First-principles data

## Nb2WCo9 (P4/mmm), Ta substituting for Nb, 1 in 8
SG4 results
density of states within about 0.4 eV of the Fermi level: 0.973 states/eV per atom